DFT results

At the r²SCAN+rVV10 level, a shorted capacitor of polar (Pca21) Hf0.5Zr0.5O2 (111) between Pt(111) electrodes (6 cation planes thick, ordered alloy, fcc Pt strained to fit the film, abrupt single-domain model, polarization counted from cubic fluorite, polarized from bottom to top, with one O vacancy just under cation plane 2 from the bottom (by its place in the cubic fluorite), on a site that is fourfold in the bulk, one per 45 Å², neutral cell) (remark: not checked against measurements; an electrode reconstructed) shows a shortest vacancy–Zr distance after geometry optimization of 2.23 Å, a shortest vacancy–O distance after geometry optimization of 1.79 Å and a shortest vacancy–Hf distance after geometry optimization of 2.07 Å.
According to r²SCAN+rVV10, the short-circuited TiN(111)/Pca2_1-Hf0.5Zr0.5O2(001)/TiN(111) heterostructure with each electrode terminated by its Ti plane (8 cation planes thick, ordered alloy, rock-salt TiN strained to fit the film, abrupt single-domain model, polarization counted from cubic fluorite, polarized from bottom to top, with one O vacancy between cation planes 2 and 3 from the bottom, on a site that is fourfold in the bulk, one per 79 Å², neutral cell) (remark: not checked against measurements; the film became distorted at an interface) has a shortest vacancy–Zr distance after geometry optimization of 2.09 Å, a shortest vacancy–O distance after geometry optimization of 2.46 Å and a shortest vacancy–Hf distance after geometry optimization of 2.22 Å.